First-principles data

At the PBEsol level, Ti2VFe intermetallic (P4/mmm) shows an average volume per atom of 13.5 Å³ per atom. At the PBEsol+SOC level, Cr substituting for Sb (site 3 of 3) in SbTe (P-3m1) (1 in 18) shows a cell spin magnetic moment of 2.982 μB, a largest single-site spin moment (m_max) of 3.327 μB and a max. abs. orbital moment on a single atom of 0.011 μB. According to HSE06, a thin film exposing the (001) face of Y2Pt6Al intermetallic (~12 Å thick, indexed on the ordered crystal's axes, outermost Pt replaced by Au) has a calculated band gap E_g of 0.00 eV. At the r2SCAN+SOC level, SrHN (I4mm) shows a hole effective mass m_h* harmonically averaged over directions of 0.902 m_e. At the HSE06 level, Cs2Fe2I5Br (Cm) shows a total magnetic moment per atom of 0.80 μ_B/atom. At the r2SCAN+D3(BJ) level, Ti3Se3S2Te (Cm) shows an enthalpy of formation of -1.32 eV/atom. At the r²SCAN level, neutral arsenic on the tellurium site (site 2 of 2) in TlAsTe2 (R3m) (28-atom supercell) shows an average outward displacement of the defect's nearest neighbors of -0.282 Å and a maximum host-atom displacement of 0.347 Å. At the HSE06 level, a (100) slab of AuCu2SiS4 (I-42m) (d_slab = 5.4 Å) shows a density of states within about 0.2 eV of the Fermi energy of 0.746 states/eV per atom. According to Stillinger-Weber (force field), Zn7S3Te3Se (Cm) has a Voigt–Reuss–Hill shear modulus of 34.15 GPa, a VRH Young's modulus of 90.63 GPa, a maximum phonon frequency at Γ (simulation cell) of 454.8 cm⁻¹, a mixing energy relative to Zn7S3Te4 and Zn7S3Se4 in the Imm2 structure of 3.280 meV atom⁻¹, a Poisson's ratio (Hill) of 0.327 and an aggregate compressional wave velocity V_P of 5.142 km s⁻¹. According to LDA, Bi substituting for Sb in Mg2InSbN4 (Pmn21) (1 in 4) has a calculated largest energy gap near the Fermi level of 0.862 eV and a calculated HOMO-LUMO energy gap ΔE_HL of 0.862 eV. According to SG4, a neutral rubidium vacancy in rubidium magnesium gold telluride RbMgAuTe2 (C2/m) (30-atom supercell) has a calculated largest energy gap near the Fermi level of 1.822 eV and a calculated HOMO-LUMO energy gap ΔE_HL of 0.000 eV. According to r²SCAN, a (010) slab of Cu2ZnSiS3Se (Cm) (d_slab = 11.1 Å) has a surface energy of 0.61 J/m². According to r2SCAN+rVV10, neutral yttrium on the manganese site in barium yttrium manganese sulfide BaYMnS4 (P21/m) (28-atom supercell) has a density of states within about 0.4 eV of the Fermi energy of 0.111 states/eV per atom, a spin polarisation near the Fermi level of 97.60 %, a cell spin magnetic moment of 12 μB and a largest single-site spin moment (m_max) of 3.433 μB. According to optPBE-vdW, a neutral hydrogen interstitial in BeCd3S2Te2 (R3m) (32-atom supercell, referenced to the pure elements) (remark: doubtful: it includes the strain energy of another functional's geometry) has a formation energy of 1.78 eV. According to r²SCAN, Sc4Pt3Ga intermetallic (R-3m) has a cell parameter a of 4.662 Å, a unit-cell edge length c of 22.96 Å, a density of 9.621 g/cm³, a ⟨d_NN⟩ of 2.808 Å and a shortest interatomic distance of 2.776 Å. According to PBEsol+D3(BJ), the (010) surface of CdHg2S3 (Cc) (6.2 Å film) (remark: doubtful: it includes the strain energy of another functional's geometry) has a surface energy of 0.64 J/m².